{"compound": "C16H14O4", "space_group": "P-1, no. 2", "method": "r²SCAN+rVV10", "C 2p orbital occupancy per atom": 2.7, "centroid of the occupied C 2p PDOS (E_VBM = 0) [eV]": -5.13, "H 1s orbital occupancy per atom": 0.7, "centroid of the occupied H 1s PDOS (E_VBM = 0) [eV]": -5.78, "O 2p orbital occupancy per atom": 4.6, "centroid of the occupied O 2p PDOS (E_VBM = 0) [eV]": -4.54}
{"compound": "Co5IrGa6", "space_group": "Cmmm, no. 65", "method": "r2SCAN", "⟨V_Bader⟩(Co) [Å³]": 11.9, "⟨V_Bader⟩(Ir) [Å³]": 18.4, "⟨V_Bader⟩(Ga) [Å³]": 11.2}
{"compound": "LaEuIr2B2N2", "space_group": "P4mm, no. 99", "method": "r2SCAN", "spontaneous magnetization [T]": 0.70, "spin polarization at the Fermi level [%]": 66}
{"compound": "AlCr2VO6", "space_group": "R3, no. 146", "method": "r²SCAN+U", "formation energy [eV/atom]": -2.65}
{"compound": "C19H17N", "space_group": "P2_1, no. 4", "method": "r²SCAN+rVV10", "computed minimum direct band gap [eV]": 2.92}
{"compound": "Cs2LiNpCl6", "space_group": "Fm-3m, no. 225", "method": "r²SCAN+U", "magnetic moment per atom [μ_B/atom]": 0.40}
{"compound": "C16H38I2N4O2", "space_group": "P-1, no. 2", "method": "r²SCAN+rVV10", "second-order elastic constant C11 [GPa]": 22.7, "second-order elastic constant C12 [GPa]": 8.9, "second-order elastic constant C13 [GPa]": 10.2, "second-order elastic constant C22 [GPa]": 23.8, "second-order elastic constant C23 [GPa]": 9.3, "second-order elastic constant C33 [GPa]": 19.2}
{"compound": "La2Co3IrP4", "space_group": "P-4m2, no. 115", "method": "r2SCAN", "La 5d orbital occupancy per atom": 2.4, "La 5d-band center vs. E_F (occupied states) [eV]": -3.40, "La 4f orbital occupancy per atom": 0.2, "La 4f-band center vs. E_F (occupied states) [eV]": -2.13, "Co 3d orbital occupancy per atom": 7.9, "Co 3d-band center vs. E_F (occupied states) [eV]": -1.82}
{"compound": "Te2SO7", "space_group": "Pmn21", "method": "GW (G₀W₀@r²SCAN)", "computed VBM–CBM gap [eV]": 5.78}
{"compound": "Sc6O5N", "space_group": "C2/m", "method": "r2SCAN", "unscreened intraband plasma energy [eV]": 5.24, "minimum principal-axis bare plasma energy ħω_p,min [eV]": 4.61, "lowest plasmon energy ħω_pl [eV]": 3.66, "transparency window width above the plasmon energy [eV]": 1.45, "localized surface plasmon resonance quality factor −ε_1/ε_2 at 633 nm": 4.5, "fraction of incident sunlight absorbed by an opaque specimen [%]": 15}
{"compound": "CsKPuCl6", "space_group": "Cc, no. 9", "method": "r²SCAN+U", "spontaneous magnetization [T]": 0.16}
{"compound": "SrIrAgGe", "space_group": "P4/nmm, no. 129", "method": "r2SCAN", "bulk modulus [GPa]": 61}